Simulation summary

Within r²SCAN, Ca-Mo co-doped m-HfO2 (P21/c), 6.25 cat% Ca and 6.25 cat% Mo (relaxed lattice parameters and positions (zero stress), one Hf28Ca2Mo2O64 SQS, no configurational averaging) (remark: not checked against measurements) is found to have an ε_∞ (mean) of 4.77.
Within r²SCAN+rVV10, monoclinic (P21/c) ZrO2 with Sc on 3.12% of the cation sites and V on 3.12% of the cation sites (stress-free, one quasi-random Zr30ScVO64 cell) (remark: not checked against measurements) is found to have an ε_∞ (mean) of 4.98.
t-Hf0.5Zr0.5O2:Sr (P42/nmc) with 9.38% Sr on the cation sublattice and 4.69% charge-compensating V_O on the O sublattice (relaxed lattice parameters and positions (zero stress), one Zr15Hf14Sr3O61 SQS, no configurational averaging) was studied in LDA (remark: not checked against measurements; the tetragonal cell is distorted, and is tetragonal only on average; the cell is held, and may deform if free; nearer to cubic than to tetragonal), where its ε_∞ (mean) equals 5.20.
Within LDA, Pca2_1 HfO2:(Al,Si) with 12.5% Al and 6.25% Si on the cation sublattice and 3.12% charge-compensating V_O on the O sublattice (relaxed lattice parameters and positions (zero stress), one Hf26Al4Si2O62 SQS, no configurational averaging) (remark: not checked against measurements) is found to have an ε_∞ (mean) of 4.79.
Within PBEsol, monoclinic (P21/c) Hf0.5Zr0.5O2 with La on 6.25% of the cation sites and Ta on 6.25% of the cation sites (stress-free, one quasi-random Hf14Zr14La2Ta2O64 cell) (remark: not checked against measurements) is found to have an ε_∞ (mean) of 5.18.
Within PBEsol, tetragonal (P42/nmc) Hf0.25Zr0.75O2 with uncompensated vacancies on 6.25% of the O sites (stress-free, one quasi-random Zr24Hf8O60 cell) (remark: not checked against measurements) is found to have an ε_∞ (mean) of 6.69.
Within r²SCAN, In- and Ta-codoped o-HfO2 (Pca2₁), In at 6.25% and Ta at 6.25% of the cation sublattice (relaxed lattice parameters and positions (zero stress), one Hf28In2Ta2O64 SQS, no configurational averaging) (remark: not checked against measurements) is found to have an ε_∞ (mean) of 4.75.
t-Hf0.5Zr0.5O2:Y (P42/nmc) with 12.5% Y on the cation sublattice and 3.12% charge-compensating V_O on the O sublattice (on a (111) polar-phase template at +2% epitaxial strain, in its own energetically favored orientation, one Hf14Zr14Y4O62 quasirandom configuration) was studied in LDA (remark: not checked against measurements; the tetragonal cell is distorted, and is tetragonal only on average), where its ε_∞ (mean) equals 5.17.
Within r²SCAN+rVV10, C-doped t-Hf0.5Zr0.5O2 (P42/nmc, 3.12% C on cation sites) (relaxed lattice parameters and positions (zero stress), one Zr16Hf15CO64 SQS, no configurational averaging) (remark: not checked against measurements; the tetragonal cell is distorted, and is tetragonal only on average) is found to have an ε_∞ (mean) of 4.83.
Within r²SCAN+rVV10, P42/nmc ZrO2 containing 12.5 cation% Y, 6.25 cation% Ce and compensating vacancies on 3.12% of O sites (relaxed lattice parameters and positions (zero stress), one Zr26Y4Ce2O62 SQS, no configurational averaging) (remark: not checked against measurements; the tetragonal cell is distorted, and is tetragonal only on average) is found to have an ε_∞ (mean) of 5.05.
6.25 cat.% Al-doped monoclinic (P21/c) HfO2 with charge-compensating vacancies on 1.56% of the oxygen sites and the dopants filling consecutive cation planes perpendicular to the c axis of the polar phase (fully relaxed Hf30Al2O63 supercell) was studied in HSE06 (remark: not checked against measurements), where its ε_∞ (mean) equals 4.17.
Within r²SCAN+rVV10, polar o-ZrO2 with 6.25% of the cations replaced by La and 1.56% of the O sites left vacant as compensation (relaxed lattice parameters and positions (zero stress), one Zr30La2O63 SQS, no configurational averaging) (remark: not checked against measurements) is found to have an ε_∞ (mean) of 5.01.